| compound | case | functional | remark | reaction enthalpy ΔH at T = 298 K [eV] |
|---|---|---|---|---|
| reaction W(CH3)6(g) + (CH3)2NNH2(g) → W(s) + CH3NCH2(g) + HCN(g) + 5 CH4(g) | - | ωB97M-V with measured sublimation enthalpies | this method missed its lab check | -5.25 |
| reaction Co(acac)3(g) + 2 SiH3N(CH3)2(g) → CoSi2(s) + 9/5 CH2CCCCH2(g) + 2 CH3NCH2(g) + 6 CO(g) + 109/10 H2(g) | acac: acetylacetonate | ωB97M-V with measured sublimation enthalpies and rev-vdW-DF2's formation energy of the solid | this method missed its lab check | 14.96 |
| reaction Pt(CH3)3Cp(g) + 5 chd(g) → Pt(s) + 5 C6H6(g) + CpH(g) + 3 H2(g) + 3 CH4(g) | chd: 1,3-cyclohexadiene | ωB97M-V with measured sublimation enthalpies | this method missed its lab check | -4.96 |
| reaction Rh(EtCp)(CO)2(g) + 0.4565 (CH3)3CNH2(g) → Rh(s) + 1.196 cyclo[C(CHCH3)CHCHCHCH](g) + 2 HCHO(g) + 0.4565 HCN(g) | - | ωB97M(2) with measured sublimation enthalpies | the same calculation in ωB97M-V missed its lab check | 3.85 |
| the reaction IrCp(CO)2(g) → Ir(s) + 5/2 C2H2(g) + 2 CO(g) | - | ωB97M-V with measured sublimation enthalpies | this method missed its lab check | 5.47 |
| reaction RhF6(g) + 5 SiH2I2(g) → RhSi(s) + 3/2 SiF4(g) + 5/2 SiI4(g) + 5 H2(g) | - | CCSD(T) with measured sublimation enthalpies and rev-vdW-DF2's formation energy of the solid | - | -20.76 |
| reaction 19/3 AlI3(g) + 5 NiCl2(g) → Ni5Al3(s) + 10/3 AlCl3(g) + 19/2 I2(g) | - | CCSD(T) with measured sublimation enthalpies and rev-vdW-DF2's formation energy of the solid | - | -1.01 |
| reaction 5 Mo((CH3)3CN)2(N(CH3)2)2(g) + 3 SiH3CH3(g) → Mo5Si3(s) + 10 CH3C(CH2)CH3(g) + 3 CH3NCH2(g) + 17 HCN(g) + 28 H2(g) | - | ωB97M-V with measured sublimation enthalpies and rev-vdW-DF2's formation energy of the solid | this method missed its lab check | 25.32 |
| reaction TiCpCl3(g) + 1/2 Si2Cl6(g) + 7/2 H2(g) → TiSi(s) + CpH(g) + 6 HCl(g) | - | ωB97M-V with measured sublimation enthalpies and rev-vdW-DF2's formation energy of the solid | this method missed its lab check | 4.57 |
| the reaction 1/2 [ScBr3]2(g) + 3 [AlI3]2(g) + 6 H2(g) → Al3Sc(s) + 3 AlBrI2(g) + 12 HI(g) | - | CCSD(T) with measured sublimation enthalpies and rev-vdW-DF2's formation energy of the solid | - | 14.97 |
| reaction Ni(acac)2(g) + CH3CH2OH(g) → Ni(s) + 2 Hacac(g) + CH2CHOH(g) | Hacac: acetylacetone (enol), acac: acetylacetonate | ωB97M(2) with measured sublimation enthalpies | the same calculation in ωB97M-V missed its lab check | 1.30 |
| conversion of one Mo(C6H6)2(g) with 12 O2(g) to Mo(s), releasing 12 CO2(g) and 6 H2(g) | - | ωB97M(2) with measured sublimation enthalpies | the same calculation in ωB97M-V missed its lab check | -51.08 |